Y8NTe4S3 (R-3m) / DFT (r2SCAN) / formation energy: -1.8 eV per atom